Simulation summary

Ru(cymene)(tmm) adsorbed on Ru(0001) precovered with 7.5 NH per nm² (1.59 nm² cell, cymene: p-cymene, tmm: trimethylenemethane) was studied in optB88-vdW//rev-vdW-DF2 (remark: the same calculation in rev-vdW-DF2 missed its lab check on clean surfaces; the layer has a lower arrangement that the search missed), where its Ead (negative = bound) equals -1.21 eV.